r2SCAN meta-GGA gives the recoil ejection of WH from the surface of initially clean W(110) with 14.2 H atoms added per nm² (collective kick of the WH unit (shared ligands in) along the surface normal, outward, 10 W–W, 2 W–H and 2 H–W bonds to the surface, W at −1.10 Å relative to the highest atom, 0.85 nm² cell, 0 K) a mean Bader charge of the H bonded to it (before the kick) of -0.41 e and a mean Bader charge of the W bonded to it (before the kick) of 0.24 e.